Calculated properties

With rev-vdW-DF2, we obtain for the reaction Ir(MeCp)(chd)* → Ir(cyclo[CH2CHCHCHCHCH])(MeCp)* + H* on Ir(211) precovered with 5.5 H per nm² (1.82 nm² cell, chd: 1,3-cyclohexadiene) (remark: this method missed its lab check on clean surfaces' barriers; the clean surface's value is doubtful; it binds differently on the clean surface) a ΔEa,app (covered − clean), with gas-phase reference states of 0.88 eV.
With RPBE//rev-vdW-DF2, we obtain for the (CH3)2NNH2* → CH3N(CH2)NH2* + H* step on the (0001) facet of Ru precovered with 1.3 DMPD per nm² (1.59 nm² cell, dmpd: 2,4-dimethylpentadienyl) (remark: the clean surface's cell may differ in width) a ΔEa,app (covered − clean), with gas-phase reference states of 0.48 eV.